Calculations on MnTa2F12 (P-1) with hybrid DFT (HSE06) yield a calculated electronic band gap of a single layer of 5.60 eV.
Calculations on monoclinic copper manganese iron telluride (CuMnFeTe3) (P2_1/m) with r2SCAN+rVV10 yield a calculated electronic band gap of a single layer of 0.00 eV.
Calculations on monoclinic palladium sulfide (PdS2) (C2/m) with r2SCAN+rVV10 yield a calculated electronic band gap of a single layer of 1.22 eV and a calculated smallest direct gap of the isolated layer of 1.40 eV.
With r2SCAN+rVV10, we obtain for trigonal magnesium indium telluride (Mg2In2Te5) (P-3m1) a calculated electronic band gap of a single layer of 1.12 eV, a calculated smallest direct gap of the isolated layer of 1.14 eV and a calculated SOC-included band gap Eg of the monolayer of 0.90 eV.
With hybrid DFT (HSE06), we obtain for rhombohedral cadmium manganese chloride (Cd3MnCl8) (R-3m) a calculated electronic band gap of a single layer of 4.77 eV.
Calculations on orthorhombic NdTe2Se (Cmcm) with r2SCAN+rVV10 (remark: 4f levels left out) yield a calculated electronic band gap of a single layer of 0.00 eV.
Calculations on monoclinic YCmCl6 (C2) with hybrid DFT (HSE06) yield a calculated electronic band gap of a single layer of 6.11 eV.
Calculations on monoclinic AuAgC4S4O12F12 (C2/c) with hybrid DFT (HSE06) yield a calculated electronic band gap of a single layer of 1.96 eV.
With hybrid DFT (HSE06), we obtain for triclinic barium silver manganese bromide (BaAg2MnBr8) (P-1) a calculated electronic band gap of a single layer of 1.17 eV.
With r2SCAN+rVV10, we obtain for monoclinic platinum vanadium selenide (Pt2VSe3) (P2_1/m) a calculated electronic band gap of a single layer of 0.00 eV.
Calculations on monoclinic niobium platinum selenide (NbPt2Se3) (P2_1/m) with r2SCAN+rVV10 yield a calculated electronic band gap of a single layer of 0.00 eV.
Calculations on monoclinic CaSeO4·2H2O (C2/c) with hybrid DFT (HSE06) yield a calculated electronic band gap of a single layer of 6.29 eV.
Calculations on rhombohedral MgCaAsI (R-3m) with r2SCAN+rVV10 yield a calculated electronic band gap of a single layer of 2.25 eV, a calculated smallest direct gap of the isolated layer of 2.90 eV and a calculated SOC-included band gap Eg of the monolayer of 2.13 eV.
Calculations on HgAs2 (C2/m) with hybrid DFT (HSE06) yield a calculated electronic band gap of a single layer of 1.09 eV.
With hybrid DFT (HSE06), we obtain for trigonal calcium copper tin phosphide (Ca3Cu2Sn2P4) (P-3m1) a calculated electronic band gap of a single layer of 0.55 eV.
With r2SCAN+U+rVV10, we obtain for monoclinic cobalt fluoride (CoF3) (C2/m) a calculated electronic band gap of a single layer of 2.66 eV and a calculated smallest direct gap of the isolated layer of 2.67 eV.
With r2SCAN+rVV10, we obtain for orthorhombic bismuth gallium sulfide (BiGaS3) (Ama2) a calculated electronic band gap of a single layer of 2.20 eV, a calculated smallest direct gap of the isolated layer of 2.57 eV and a calculated SOC-included band gap Eg of the monolayer of 1.77 eV.
Calculations on monoclinic C4H7LiO2 (P2_1/c) with hybrid DFT (HSE06) yield a calculated electronic band gap of a single layer of 6.66 eV.
With hybrid DFT (HSE06), we obtain for monoclinic C7H5KOS (C2/c) a calculated electronic band gap of a single layer of 3.53 eV.
Calculations on tetragonal calcium gold fluoride (CaAu2F12) (P-4m2) with hybrid DFT (HSE06) yield a calculated electronic band gap of a single layer of 4.04 eV.
Calculations on rhombohedral Ca-Pt-Ga compound Ca2PtGa (R3m) with r2SCAN+rVV10 yield a calculated electronic band gap of a single layer of 0.00 eV.
With r2SCAN+rVV10, we obtain for monoclinic manganese molybdenum selenide (MnMoSe4) (Cm) a calculated electronic band gap of a single layer of 0.30 eV and a calculated smallest direct gap of the isolated layer of 0.31 eV.
Calculations on triclinic C15H12N6O3Zn (P-1) with r2SCAN+rVV10 yield a calculated electronic band gap of a single layer of 3.13 eV and a calculated smallest direct gap of the isolated layer of 3.15 eV.
With r2SCAN+U+rVV10, we obtain for monoclinic uranium titanium chloride (UTiCl6) (C2/m) a calculated electronic band gap of a single layer of 0.48 eV and a calculated SOC-included band gap Eg of the monolayer of 0.56 eV.